DFT results

With DFT (PBEsol), we obtain for In substituting for Sn (next to 4 Ge) in Sn5Ge7Si4 (P3m1) (1 in 15) (remark: doubtful) a net spin moment of the cell of 0.451 μB and a largest spin moment on one atom of 0.025 μB. Calculations on the (001) surface of Zr2CuSi4 (Cmcm) (3.7 Å film) with DFT (r2SCAN) yield a density of states within about 0.2 eV of the Fermi level of 0.475 states/eV per atom. With hybrid DFT (HSE06), we obtain for In substituting for Cu in lanthanum cuprate (Cmce, no. 64) (1 in 4) (remark: doubtful: it includes the strain energy of another functional's geometry) a substitution energy of -1.33 eV. Calculations on Ni substituting for Ge in kesterite-type copper zinc germanium sulfide (1 in 5) with DFT (PBEsol) yield a net spin moment of the cell of 2 μB and a largest spin moment on one atom of 0.921 μB. With DFT (LDA), we obtain for the (11-20) surface of InGaO2 (R-3m) (9.0 Å film) a calculated band gap of 0.00 eV. With DFT (PBEsol), we obtain for the (010) MgZn2Te3 surface (Cc, no. 9) (6.6 Å film) an ionization potential of 5.26 eV. With hybrid DFT (HSE06), we obtain for neutral antisite P on the Ni sublattice in MgNi4P2 (P42/mnm, no. 136) (28-atom cell, from the pure elements) (remark: doubtful: it includes the strain energy of another functional's geometry) a defect formation energy of 1.04 eV. With r2SCAN-L, we obtain for S substituting for B in YRh3B2 (P6/mmm, no. 191) (1 in 12) a density of states within about 0.4 eV of the Fermi level of 0.362 states/eV per atom. Calculations on Ir substituting for Cu in CuC2N3 (Cmcm) (16.7% Ir) with HISS yield a calculated gap between filled and empty levels of 1.844 eV, a net spin moment of the cell of 2 μB and a largest spin moment on one atom of 1.077 μB. Calculations on the (100) UBN surface (Cmcm, no. 63) (5.3 Å film) with r2SCAN+SOC (remark: doubtful: it includes the strain energy of another functional's geometry) yield a surface energy of 2.65 J/m². Calculations on Pd5Au2Sb (I4/mmm) with PET-OMat-S (machine-learned potential) yield a volume of 16.6 Å³ per atom. With r2SCAN+rVV10, we obtain for Ca3Sc2HfAs6 (C2/m) a density of states within about 0.4 eV of the Fermi level of 0.397 states/eV per atom. With DFT (r2SCAN), we obtain for neutral antisite Ni on the Pt sublattice in Rh2PtNiAl4 (R-3m, no. 166) (32-atom cell, from the pure elements) a defect formation energy of 0.85 eV. With r2SCAN-L, we obtain for Ni2VP3 (Pmc21, no. 26) a density of states within about 0.4 eV of the Fermi level of 0.453 states/eV per atom. With DFT (r2SCAN), we obtain for Ni4Cu3Zn (I4/mmm, no. 139) a volume of 11.0 Å³ per atom. Calculations on MgZnS2 (P3m1, no. 156) with DFT (PBEsol) yield an energy of formation of -1.10 eV per atom. With MACE-MPA-0 (machine-learned potential), we obtain for Cu substituting for Hf in dihafnium silicide (I4/mcm, no. 140) (1 in 16) a substitution energy of 2.22 eV. With HISS, we obtain for Sn substituting for Ga in MnGaGe (P4/nmm) (1 in 8) a density of states within about 0.4 eV of the Fermi level of 0.272 states/eV per atom, a spin polarisation near the Fermi level of -2.09 % and a largest spin moment on one atom of 4.324 μB. With DFT (PBEsol), we obtain for Ge substituting for Si in Mn2CoSi (Pmmm, no. 47) (1 in 8) a density of states within about 0.4 eV of the Fermi level of 0.695 states/eV per atom, a spin polarisation near the Fermi level of 62.20 %, a net spin moment of the cell of 23.98 μB and a largest spin moment on one atom of 2.586 μB. Calculations on Sr3Au2Sn4 (C2/m, no. 12) with SOGGA yield a volume of 27.5 Å³ per atom. Calculations on Ta substituting for Ti in C15 TiCr2 (1 in 8) with AM05 yield a density of states within about 0.4 eV of the Fermi level of 0.641 states/eV per atom. Calculations on a neutral Pt vacancy (next to 6 Cu and 6 Pt) in Pt3Cu2 (P4/m) (30-atom cell, Pt-rich) with DFT (PBEsol) yield a defect formation energy of 1.46 eV. Calculations on a neutral Ca self-interstitial in CaPdO3 (P6322, no. 182) (30-atom cell) with mBJ yield a net spin moment of the cell of 2 μB and a largest spin moment on one atom of 0.414 μB. Calculations on a (10-11) thin film of RhPt (about 9 Å thick ({533} on the underlying cubic axes), with Ni for the outermost Pt) with hybrid DFT (HSE06) yield a density of states within about 0.2 eV of the Fermi level of 0.561 states/eV per atom, a spin polarisation near the Fermi level of -46.93 % and a largest spin moment on one atom of 1.539 μB.